First-principles data

| Compound | Space group | Functional | B0 [GPa] |
|---|---|---|---|
| Ca2Sn2Se3S | I4/mmm, no. 139 | r2SCAN | 55 |
| Nb6MoCr | I4/mmm | r2SCAN | 192 |
| Zr6FeCo5 | Cmmm, no. 65 | PET-OMat-S (machine-learned potential) | 131 |
| HfFe4Ni | F-43m, no. 216 | r2SCAN | 161 |
| Sc2InGaO6 | R-3 | AM05 | 138 |
| Ti6VCrMn8 | I4/mmm, no. 139 | PET-OMat-S (machine-learned potential) | 158 |
| Ca3Mg2In2 | Immm, no. 71 | PBEsol | 33 |
| Ta3V8Au | P3m1, no. 156 | HSE12 | 214 |